Formula	Case	Theory	Remark	Result
pristine Rh(111)	MoCl5 adsorbed on a full inhibitor layer of aniline (bound by aniline → C6H6N* + ½ H2; 3.0 per nm²), less one molecule per cell,, cell footprint 0.99 nm², gas pressure set to 10 Pa	transition-state theory on optB88-vdW//r²SCAN+rVV10	not checked against measurements; its electronic state is in doubt; r2SCAN+rVV10's magnetism here may be an artefact; with estimated vibrations	log10 of the fractional coverage of physisorbed or chemisorbed intact molecules in equilibrium with the gas at 400 °C, not counting reactions 0.0
pristine W(110)	reaction HfCp2Me2 → Hf(C5H5)2Me* + Me* (HfCp2Me2 = bis(cyclopentadienyl)dimethylhafnium) at a full inhibitor layer of aniline (bound by aniline → C6H6N* + ½ H2; 2.7 per nm²), cell footprint 1.48 nm², gas pressure set to 10 Pa	transition-state theory on r²SCAN+rVV10	not checked against measurements; from a constrained structure, not a true saddle; its electronic state is in doubt; with estimated vibrations	base-10 logarithm of the Arrhenius A factor for reaction from the adsorbed precursor state in s⁻¹ at 250 °C 10.0; base-10 logarithm of the unimolecular rate constant from the adsorbed state in s⁻¹ at 250 °C -20.5
TiN(100) (clean surface)	reaction GaMe3 → GaMe2* + Me* (GaMe3 = trimethylgallium) at a full inhibitor layer of butanethiol (bound by BuSH → C4H9S* + ½ H2; 5.6 per nm²), A = 1.78 nm² per cell	rev-vdW-DF2//r²SCAN+rVV10	not checked against measurements; from a constrained structure, not a true saddle; the inhibitors move aside, over an unknown barrier; the reference layer relaxed to a lower form	transition-state level, with the zero of energy at the separated reactants 3.38 eV; increase in TS energy caused by the inhibitor, relative to the uninhibited surface, each at its best site 3.31 eV
a-HfO2 with an OH site density of 6.7 sites/nm²	reaction O-H* + InMe3 → O-InMe2* + CH4 (InMe3 = trimethylindium) at a full inhibitor layer of butanethiol (bound by BuSH + OH* → C4H9S* + H2O; 3.3 per nm²), less one molecule per cell,, cell footprint 1.19 nm², gas pressure set to 10 Pa	transition-state theory on r²SCAN+rVV10	not checked against measurements; one patch of a glass that a learned potential made; with estimated vibrations	log10 k in s⁻¹ for the product desorption step at 250 °C 12.2; log10 γ (γ = reaction probability per collision) at 250 °C -2.7
wurtzite-structure (B4) CoO(0001) with 5.7 bridging OH per nm², standing in for the native oxide of cobalt	reaction Ru(EtCp)2 → C14H17Ru* + H* (by C-H scission, and then H2O leaves to the gas; Ru(EtCp)2 = bis(ethylcyclopentadienyl)ruthenium) at a full inhibitor layer of 3-hexyne (bound by hexyne + H* → C6H11*; 2.8 per nm²), less one molecule per cell,, A = 1.40 nm² per cell	r²SCAN+rVV10	-	H–O distance between the reacting atoms in the transition state 1.12 angstrom; C–Co distance between the reacting atoms in the transition state 2.13 angstrom; C–H distance between the reacting atoms in the transition state 1.56 angstrom; O–Co distance between the reacting atoms in the transition state 2.75 angstrom
pristine Mo(110)	reaction MoF6 → MoF5* + F* at a full inhibitor layer of acetic acid (bound by AcOH → C2H3O* + O* + ½ H2; 3.9 per nm²), A = 1.54 nm² per cell	rev-vdW-DF2//r²SCAN+rVV10	not checked against measurements; other bonds change too	final-state energy with products adsorbed, relative to reactants at infinite separation -1.47 eV
Si0.5Ge0.5(100)-(2×1), with one Cl on each dimer atom	reaction Cl* + PH2(tBu) → H* + PH(tBu)Cl (PH2(tBu) = (tert-butyl)phosphine), 1.22 nm² cell	optB88-vdW//r²SCAN+rVV10	not checked against measurements; one random arrangement of the alloy	final-state energy with products adsorbed, relative to reactants at infinite separation -0.13 eV; overall reaction energy, separated reactants to separated products 0.44 eV; energy of desorption of the volatile product 0.57 eV
β-Si3N4(0001) with 6.0 OH and 6.0 NH per nm², carrying the product of Ru(chd)(CO)3 → Ru(chd)(CO)2* + CO	H2 adsorbed, 1.50 nm² cell	transition-state theory on rev-vdW-DF2//r²SCAN+rVV10	not checked against measurements; the reference surface relaxed to a lower form; the slab has a lower form	log10[k_des,mol (s⁻¹)] at 350 °C 13.1; log10[k_des,mol (s⁻¹)] at 450 °C 13.0
bare cubic-phase TaN(100) with a distortion	reaction Ta(NMe2)5 → Ta(NMe2)4* + NMe2* (Ta(NMe2)5 = pentakis(dimethylamido)tantalum) at a full inhibitor layer of aniline (bound by aniline → C6H6N* + ½ H2; 3.9 per nm²), less one molecule per cell,, cell footprint 1.54 nm², gas pressure set to 10 Pa	transition-state theory on rev-vdW-DF2//r²SCAN+rVV10	not checked against measurements; from a constrained structure, not a true saddle; its electronic state is in doubt; the ideal slab's distortion is peculiar to this cell; with estimated vibrations	Arrhenius activation energy E_a with the adsorbed state as initial state, T = 250 °C 2.50 eV; base-10 logarithm of the unimolecular rate constant from the adsorbed state in s⁻¹ at 250 °C -13.9; log10 γ (γ = reaction probability per collision) at 250 °C -26.3
a-SiO2 with an OH site density of 4.1 sites/nm²	reaction O-[C10H23Si]* + MoO2Cl2 → O-MoOCl2(O[C10H23Si])* at a full inhibitor layer of (dimethylamino)dimethyl(octyl)silane (bound by SiMe2(nOct)(NMe2) + H* → SiC10H23* + C2H7N; 2.8 per nm²), cell footprint 1.45 nm², gas pressure set to 10 Pa	transition-state theory on ωB97M-V//r²SCAN+rVV10	not checked against measurements; an unconfirmed saddle; one patch of a glass that a learned potential made; the slab has a lower form; with estimated vibrations	base-10 logarithm of the unimolecular rate constant from the adsorbed state in s⁻¹ at 400 °C -3.2
bare Pt(111)	reaction Ru(acac)3 → C15H20O6Ru* + H* (by C-H scission; Ru(acac)3 = tris(acetylacetonato)ruthenium), 1.67 nm² cell	optB88-vdW//r²SCAN+rVV10	r2SCAN+rVV10 missed its lab check on barriers; its electronic state is in doubt	transition-state level, with the zero of energy at the separated reactants -0.98 eV
OH-terminated a-WO3 (4.1 OH/nm²) as a model for tungsten native oxide	reaction O-[C6H11]* + Ru(EtCp)2 → O-Ru(EtCp)* + [C6H11]EtCp (Ru(EtCp)2 = bis(ethylcyclopentadienyl)ruthenium) at a full inhibitor layer of 3-hexyne (bound by hexyne + H* → C6H11*; 2.7 per nm²), less one molecule per cell,, A = 1.46 nm² per cell	optB88-vdW//r²SCAN+rVV10	not checked against measurements; from a constrained structure, not a true saddle; one patch of a glass that a learned potential made	transition-state level, with the zero of energy at the separated reactants 3.89 eV; activation barrier relative to the adsorbed state 5.14 eV
bare Cu(111)	reaction HfCl4 → HfCl3* + Cl* at a full inhibitor layer of ethanol (bound by EtOH → C2H5O* + ½ H2; 4.7 per nm²), 1.48 nm² cell, gas at 10 Pa	transition-state theory on rev-vdW-DF2//r²SCAN+rVV10	not checked against measurements; an inhibitor lifts off the surface, over an unknown barrier; from a constrained structure, not a true saddle; includes a rearrangement of the surface; the inhibitors move aside, over an unknown barrier; the top may be a constrained point on the way into the layer; with estimated vibrations	Arrhenius activation energy E_a with the adsorbed state as initial state, T = 250 °C 0.49 eV; base-10 logarithm of the unimolecular rate constant from the adsorbed state in s⁻¹ at 250 °C 8.4; log10 of the reverse rate constant in s⁻¹ at 250 °C -11.5; log10 γ (γ = reaction probability per collision) at 250 °C -6.2
Si(110), with one H on each top Si atom	reaction GeCl4 → GeCl3* + Cl* (opening one of the surface's Si-Si bonds), 1.25 nm² cell, gas at 10 Pa	transition-state theory on r²SCAN+rVV10	this method missed its lab check on sticking probabilities; a lower path may exist; a structure isn't fully relaxed; with estimated vibrations	log10 of the net rate per site in s⁻¹ at 150 °C, ignoring competing reactions -33.0; log10 of the net rate per site in s⁻¹ at 250 °C, ignoring competing reactions -26.6; log10 of the net rate per site in s⁻¹ at 350 °C, ignoring competing reactions -22.3; log10 of the net rate per site in s⁻¹ at 450 °C, ignoring competing reactions -19.1
pristine Ru(0001)	reaction [C2H3O2]* + Ru(acac)3 → acac* + [C2H3O2]Ru(acac)2* (Ru(acac)3 = tris(acetylacetonato)ruthenium) at a full inhibitor layer of acetic acid (bound by AcOH → C2H3O2* + ½ H2; 7.6 per nm²), less one molecule per cell,, cell footprint 1.57 nm², gas pressure set to 10 Pa	transition-state theory on r²SCAN+rVV10	not checked against measurements; from a constrained structure, not a true saddle; its electronic state is in doubt; with estimated vibrations	base-10 logarithm of the Arrhenius A factor for reaction from the adsorbed precursor state in s⁻¹ at 250 °C 8.6; base-10 logarithm of the unimolecular rate constant from the adsorbed state in s⁻¹ at 250 °C -45.0
hydroxylated monoclinic ZrO2(-111), with 4.5 bridging OH per nm², carrying the product of O-H* + Ru(dmpd)2 → O-Ru(dmpd)* + Hdmpd	reaction Ru(dmpd)* + H2 → RuH(dmpd)* + H* (with that H on an atom that held the fragment), A = 1.33 nm² per cell	rev-vdW-DF2//r²SCAN+rVV10	not checked against measurements; the precursor's own reaction is doubtful	transition-state level, with the zero of energy at the separated reactants 0.49 eV; final-state energy with products adsorbed, relative to reactants at infinite separation -0.26 eV
OH-terminated 4H-SiC(0001) (one OH per surface Si atom)	(1-ethyl-1,4-cyclohexadiene)(ethylbenzene)ruthenium adsorbed, cell footprint 0.98 nm², gas pressure set to 10 Pa	transition-state theory on HSE06-D3(BJ)//r²SCAN+rVV10	not checked against measurements; crowded by its periodic images; on the hexagonally stacked one of this polytype's two terraces	log10 of the fractional coverage of physisorbed or chemisorbed intact molecules in equilibrium with the gas at 250 °C, not counting reactions -6.1
hydroxylated rutile SnO2(110) with terminal and bridging OH at 4.7 and 4.7 per nm² respectively	reaction C3H9OSi* + H* → C3H10OSi at a full inhibitor layer of (dimethylamino)trimethylsilane (bound by SiMe3(NMe2) + H* → SiC3H9* + C2H7N; 2.3 per nm²), A = 1.29 nm² per cell	transition-state theory on optB88-vdW//r²SCAN+rVV10	r2SCAN+rVV10 missed its lab check on layers' densities and losses; no saddle was found; sensitive to the slab's thickness	log10 of the net rate per site in s⁻¹ at 150 °C, ignoring competing reactions -9.4; log10 of the net rate per site in s⁻¹ at 250 °C, ignoring competing reactions -4.0; log10 of the net rate per site in s⁻¹ at 350 °C, ignoring competing reactions -0.4; log10 of the net rate per site in s⁻¹ at 450 °C, ignoring competing reactions 2.2
hydroxylated hexagonal La2O3(0001), with 10.0 OH per nm²	reaction O-H* + Ru(EtCp)2 → O-Ru(EtCp)* + EtCpH (Ru(EtCp)2 = bis(ethylcyclopentadienyl)ruthenium) at a full inhibitor layer of butanethiol (bound by BuSH + OH* → C4H9S* + H2O; 5.8 per nm²), 1.20 nm² cell, gas at 10 Pa	transition-state theory on optB88-vdW//r²SCAN+rVV10	not checked against measurements; crowded by its periodic images; from a constrained structure, not a true saddle; the slab has a lower form; the surface has many forms, and lower ones may exist; with estimated vibrations	base-10 logarithm of the unimolecular rate constant from the adsorbed state in s⁻¹ at 250 °C -108.7
amorphous Ta2O5 with 4.7 OH per nm²	reaction Ru(PhEt)(Et-chd) → RuC8H12* + C8H10* (and then C8H10 leaves to the gas; Ru(PhEt)(Et-chd) = (1-ethyl-1,4-cyclohexadiene)(ethylbenzene)ruthenium), 1.27 nm² cell	rev-vdW-DF2//r²SCAN+rVV10	r2SCAN+rVV10 missed its lab check on barriers; a lower path may exist; crowded by its periodic images; one patch of a glass that a learned potential made; the saddle may be that of another motion; the slab has a lower form	activation barrier relative to the adsorbed state 1.71 eV; transition-state level, with the zero of energy at the separated reactants 0.46 eV
a-Al2O3 with an OH site density of 7.2 sites/nm²	Mo(CO)6 adsorbed on a full inhibitor layer of trimethoxy(phenyl)silane (bound by SiPh(OMe)3 + H* → SiC8H11O2* + CH4O; 1.8 per nm²), A = 1.11 nm² per cell	optB88-vdW//r²SCAN+rVV10	not checked against measurements; one patch of a glass that a learned potential made; the slab has a lower form	molecular adsorption energy (negative if bound) -0.77 eV
bare Co(0001)	reaction Hf(NMe2)4 → C8H23HfN4* + H* (by C-H scission; Hf(NMe2)4 = tetrakis(dimethylamido)hafnium) at a full inhibitor layer of butanal (bound by butanal → C4H7O* + ½ H2; 6.1 per nm²), less one molecule per cell,, 1.47 nm² cell	rev-vdW-DF2//r²SCAN+rVV10	not checked against measurements; an unconfirmed saddle; the inhibitors move aside, over an unknown barrier; the reference layer relaxed to a lower form	transition-state level, with the zero of energy at the separated reactants 1.30 eV; activation barrier relative to the adsorbed state 1.85 eV